DFT results

r2SCAN-D4/SMD//B3LYP-D4 predicts that the H3PO4 pathway for Si–O cleavage of the SiO_xN_y model cluster Si(OSiH3)2(NH2)-OSiH3 in water (extra explicit waters: 3, etchant: 1 M, mechanism: associative) (remark: this method missed its lab check; probably overstates the barrier, as another protonated group would leave first) has a Gibbs energy barrier at 25 °C (largest rise from the reactants or any minimum reached first) of 52.1 kJ/mol and a log10 of the Eyring rate per bond in s⁻¹ (25 °C, 1 mol/L of etchant) of 3.7. HSE06 on r2SCAN geometries gives an In atom (bonded to 4 O and 1 H; to 5 O without the defect; 1.84 Å from the defect) at interstitial H (charge -1; as H on metal; nearest metals Zn at 1.7 Å, In at 1.8 Å, In at 3.1 Å, Zn at 3.1 Å and In at 3.3 Å) in amorphous ternary oxide containing indium and zinc in a mole ratio of 1 to 1 (remark: such values missed their lab check, which had only other elements; a learned potential made the glass; usually not the lowest form at this charge; includes a lasting rearrangement of the glass) a quadrupole coupling C_Q of ¹¹⁵In of 129 MHz. RPBE on rescaled r2SCAN geometries predicts that an unsupported 0.75-nm-thick nanosheet with (100) faces, made of RuAl (space group Pm-3m, no. 221) (5 atomic layers thick, Al-terminated top and bottom, top side covered with 5.6 ordered H adatoms per nm², current in the [011] direction at 300 K) (remark: not checked against measurements) has a ballistic conductance per width of 5.18 G₀/nm, a ballistic conductance per cross-sectional area of 0.532 ×10¹⁵ S/m², a ratio to the bulk's ballistic conductance per area of 0.401, a ratio to the bulk's conductivity (at the same constant relaxation time) of 0.374 and a ratio to the clean film's ballistic conductance (along the same crystal direction) of 1.15. r2SCAN+rVV10 gives a Hf atom (in Cl3Hf; bonded to 3 Cl, and to 2 O of the surface) of the adsorbed product of the step O-H* + HfCl4 → O-HfCl3* + HCl on Ge(100)-(2×1) with every dimer capped by one OH and one H, the OH groups aligned on one side of the row (adsorbed at an areal density of 0.78/nm²) (remark: the product may have lower forms) a shortest bond length Hf-Cl of 2.33 Å, a longest bond length Hf-Cl of 2.42 Å, a shortest bond length Hf-O (to the surface) of 1.90 Å, a longest bond length Hf-O (to the surface) of 2.22 Å and a height above the adsorbate-free surface's top heavy atom of 1.1 Å. DD-PBE0 on HSE06 geometries gives cobalt on the gallium site in beta-Ga2O3 (charge +1, spin 1/2, on the Ga site with 6 O at a mean 2.00 Å, about Cs symmetry, nucleus: Ga with 6 O at 1.92 to 2.13 Å, 3.09 Å from the atom with the most spin, mean of 2 alike) a quadrupole coupling eQVzz/h of ⁶⁹Ga of 10.4 MHz and a net spin on the atom (in its Voronoi cell) of 0.001 electrons. r2SCAN+rVV10 gives a free-standing (001) film of 6 cation layers cut from monoclinic (P21/c) ZrO2 (with 1 × (O replaced by 2 F) on each face per 27 Å² cell) (remark: not checked against measurements) a surface stress along the cell's 5.13 Å edge (positive if tensile) of 1.23 N/m, a surface stress perpendicular to the cell's 5.13 Å edge (positive if tensile) of 0.59 N/m and a magnitude of the shear surface stress along the cell's 5.13 Å edge of 1.10 N/m. r2SCAN ΔSCF on r2SCAN+rVV10 geometries gives a surface Si atom (bonded to F and 2 Si, and to C of the adsorbate; 1.4 Å below the adsorbate-free surface's top heavy atom; one of 2 alike) beside reacted CO (inserted into a surface Si-Si bond) on Si(100)-(2×1) with the dangling bond of every dimer atom saturated by one F (adsorbed at an areal density of 0.85/nm²) (remark: other products may be lower) a core-level Si 2p3/2 binding energy (from the vacuum level of the adsorbate-free surface, calibrated to one measured line) of 106.70 eV, a core-level Si 2p3/2 binding-energy shift (relative to the substrate's own line) of 1.16 eV, an initial-state part of the Si 2p3/2 shift (relative to the substrate's own line) of 0.60 eV and a final-state (screening) part of the Si 2p3/2 shift (relative to the substrate's own line) of 0.56 eV. DD-PBE0 gives substitutional N at the O site in low-density amorphous InGaZnO4 (ρ = 4.75 g/cm³) (where the host O had one 1.86 Å bond to Ga and three bonds to Zn of 1.96, 2.00 and 2.07 Å) (remark: a learned potential made the glass; not checked against measurements, and a related check on crystals missed; one site in one model) a transition level below conduction band (+1/-1) of 1.92 eV and a transition level above valence band (+1/-1) of 1.85 eV. RPBE//r2SCAN+rVV10 predicts that the reaction O-H* + HfCp(NMe2)3 → O-Hf(NMe2)3* + CpH (first ligand exchange) on hydroxylated monoclinic-phase HfO2 (-111), OH site density 2.3 per nm² terminal plus 2.3 per nm² bridging (surface cell area 1.31 nm²) (remark: r2SCAN+rVV10 missed its lab check on barriers; a higher saddle may lie on the way; a lower path may exist) has an activation barrier (from the adsorbed state) of 0.62 eV, a transition-state energy (relative to the separated reactants) of 2.29 eV, a reverse barrier (from the adsorbed products) of 2.43 eV and an overall barrier (largest rise from any state to a later one, desorption included) of 2.29 eV. harmonic transition-state theory on r2SCAN+rVV10//rev-vdW-DF2 gives BHN(CH3)2* → BN(CH3)2* + H* on Mo(321) (remark: the same calculation in rev-vdW-DF2 missed its lab check on barriers) a log10 of the forward rate constant in s⁻¹ (200 °C) of 12.0, a log10 of the forward rate constant in s⁻¹ (300 °C) of 12.2, a log10 of the forward rate constant in s⁻¹ (400 °C) of 12.3 and a log10 of the backward rate constant in s⁻¹ (300 °C, per site at unit coverages) of 8.0. rev-vdW-DF2//r2SCAN+rVV10 predicts that the reaction HfCl4 → HfCl3* + Cl* at a full inhibitor layer of acetylacetone (enol) (bound by Hacac → C5H7O2* + ½ H2; 2.7 per nm²), less one molecule per cell, on bare Cu(111) (1.48 nm² cell) (remark: not checked against measurements) has a transition-state energy (relative to the separated reactants) of -0.83 eV, a shift of the transition-state energy by the inhibitor (inhibited less uninhibited surface, each at its best site) of -0.19 eV and a reaction energy (from the separated reactants to the adsorbed products) of -0.92 eV. r2SCAN+rVV10 gives wurtzite AlN with As on 4.17% of the anion sites (stress-free, Al48N46As2 cell) a mean Bader charge of Al of 2.49 e, a mean Bader charge of N of -2.50 e and a mean Bader charge of As of -2.32 e. transition-state theory on ωB97M-V//r2SCAN+rVV10 gives MoO2Br2 adsorbed on OH- and NH-terminated β-Si3N4(0001) (6.0 OH/nm², 6.0 NH/nm²) (at a gas pressure of 10 Pa, in a 1.50 nm² simulation cell) (remark: not checked against measurements; the slab has a lower form) a log10 of the equilibrium fractional coverage by the intact molecule, ignoring reactions (250 °C) of -7.1. DFT-r2SCAN predicts that an In atom (neighbours O at 2.07, 2.16, 2.18, 2.31 and 2.37 Å; nearest metal In at 3.23 Å; 2.38 Å from the defect) at an O vacancy (charge +1; the missing O was bonded to 4 In; nearest metals In at 2.2 Å, In at 2.3 Å, In at 2.3 Å, In at 2.4 Å and In at 3.6 Å) in amorphous ternary oxide containing indium and gallium in a mole ratio of 3 to 1 (remark: not checked against measurements; a learned potential made the glass; it may ionize in a larger cell; this method's Ga and In couplings were 30 to 70% too small in two measured radicals; the isotropic part lacks core polarization; this form is never the stable one in HSE06) has an isotropic ¹¹⁵In hyperfine coupling of 374 MHz, a principal ¹¹⁵In hyperfine value (smallest in size) of 362 MHz, a principal ¹¹⁵In hyperfine value (middle in size) of 363 MHz and a principal ¹¹⁵In hyperfine value (largest in size) of 397 MHz. r2SCAN+rVV10 gives one Cl2 molecule in low-density a-SiO2 (energetically preferred site in one glass model, centered 3.24 Å from the nearest atom of the unperturbed network, closest approach Cl–O at 3.18 Å, guest at rest) (remark: the glass is a bond-switching model) a Bader charge of the molecule of 0.01 e, a bond length in the molecule of 1.984 Å, a largest displacement of an atom of the glass of 0.05 Å and a strain energy of the glass of 0.00 eV. HSE06 (partly with r2SCAN force constants) + T-matrix and Boltzmann transport predicts that selenium on the nitrogen site in AlN (defect charge -1, concentration 1e20 cm⁻³, carrier-phonon scattering not included) (remark: the same calculation in r2SCAN missed its lab check on dopants that give free carriers) has a mean phonon-defect scattering rate from the mass change alone (2 THz) of 0.82 ns⁻¹, a mean phonon-defect scattering rate from the mass change alone (3 THz) of 5.6 ns⁻¹, a mean phonon-defect scattering rate from the mass change alone (4 THz) of 30 ns⁻¹, a mean phonon-defect scattering rate from the mass change alone (6 THz) of 200 ns⁻¹, a mean phonon-defect scattering rate from the mass change alone (8 THz) of 60 ns⁻¹ and a mean phonon-defect scattering rate from the mass change alone (12 THz) of 89 ns⁻¹. r2SCAN with semicore states predicts that an O atom (bonded to 3 In and 1 Ga at 1.91 to 2.25 Å) in amorphous ternary oxide containing indium and gallium in a mole ratio of 1 to 1 (non-defective cell, melt-quench realization 1) (remark: such values missed their lab check; a learned potential made the glass) has a quadrupole coupling C_Q of ¹⁷O of 3.00 MHz. transition-state theory on r2SCAN+rVV10 predicts that the reaction Ru(EtCp)(dmpd) → C14H19Ru* + H* (by C-H scission; Ru(EtCp)(dmpd) = (2,4-dimethylpentadienyl)(ethylcyclopentadienyl)ruthenium) at a full inhibitor layer of bis(dimethylamino)dimethylsilane (bound by SiMe2(NMe2)2 → SiC6H17N2* + ½ H2; 1.9 per nm²), less one molecule per cell, on bare Ru(0001) slab (at a gas pressure of 10 Pa, in a 1.57 nm² simulation cell) (remark: not checked against measurements; an unconfirmed saddle; with estimated vibrations) has a Arrhenius activation energy of the reaction from the adsorbed state (250 °C) of 0.21 eV, a log10 of the prefactor of the reaction from the adsorbed state in s⁻¹ (250 °C) of 14.0, a log10 of the rate constant of the reaction from the adsorbed state in s⁻¹ (250 °C) of 12.0, a log10 of the reverse rate constant in s⁻¹ (250 °C) of 5.0 and a log10 of the reaction probability per collision (250 °C) of 0.0. DFT-PBEsol predicts that the perovskite phase of KTaO3 ((001) film at +3% biaxial strain, space group Amm2) (remark: not checked against measurements) has a strain energy relative to the stress-free cell of 102.7 meV per formula unit and a mean in-plane stress (positive if tensile) of 6.8 GPa. ωB97M-V/SMD//B3LYP-D4 predicts that aqueous-phase Hf–O bond scission in the HfO2 cluster model Hf(OH)3-OHf(OH)3 by HO2⁻ without O–O cleavage in the anion (microsolvated by 3 extra waters, 1 mol/L etchant, metal binds the entering ligand first) (remark: this method missed its lab check; includes the metal's uptake of water; the metal may hold too few waters; forms with a further bridge, which can be much lower, were left out) has a Gibbs energy of the reactant complex relative to the separated reactants (25 °C) of -114.4 kJ/mol, a Gibbs energy of the first intermediate relative to the separated reactants (with the bond whole and a new group other than water on the metal, 25 °C) of -148.7 kJ/mol, a Gibbs energy of the second intermediate relative to the separated reactants (with the bond whole and a new group other than water on the metal, 25 °C) of -150.2 kJ/mol, a Gibbs energy of the third transition state relative to the separated reactants (Hf-O breaks, 25 °C) of -90.0 kJ/mol and a Gibbs energy of the product complex relative to the separated reactants (25 °C) of -100.9 kJ/mol. PBE0-D3(BJ) predicts that the gas-phase reaction Fe(triaz)3 → Fe(triaz)2 + triaz (triaz: 1,3-diisopropyltriazenido) (remark: a ground state's spin is unsure) has a shortest Fe-N distance to the leaving ligand in the reactant of 1.932 Å, a longest Fe-N distance to the leaving ligand in the reactant of 1.952 Å, a total Wiberg-Mayer bond order to the leaving ligand of 0.95, a Bader charge on the leaving ligand in the reactant of -0.49 e and an electronic dissociation energy to unrelaxed fragments of 312 kJ/mol. B2GP-PLYP-D3(BJ)//ωB97X-D3(BJ) gives gaseous MoCl(CO)2⁺ (triplet, cation of: dicarbonylchloromolybdenum) (remark: a ground state's spin is unsure) an electronic energy of the quintet relative to the triplet of 0.24 eV. rev-vdW-DF2 gives atomic N adsorbed on Ir(111) precovered with 5.8 NH per nm² (1.03 nm² cell) a net Bader charge on the adsorbate of -0.75 e, a work function change on adsorption of 0.05 eV and a highest harmonic wavenumber of the adsorbate of 558 cm-1. r2SCAN with a full core hole predicts that an O atom (of a hydroxyl; neighbours Zn at 2.10 Å (which has 4 O), In at 2.28 Å (5 O), In at 2.36 Å (6 O); H at 0.998 Å; 1.0 Å from the defect) at interstitial H (charge +1; as a hydroxyl; nearest metals Zn at 2.5 Å, In at 2.6 Å, In at 2.7 Å, In at 3.1 Å and Ga at 3.2 Å) in amorphous oxide with a metal composition of In:Ga:Zn = 5:1:6 (broadening of 1 eV, energy axis shifted so the ZnO peak matches experiment) (remark: not checked against measurements; a learned potential made the glass) has a peak cross-section of the O K-edge absorption (1st of 2 peaks) of 0.78 Mb and a peak cross-section of the O K-edge absorption (2nd of 2 peaks) of 1.27 Mb.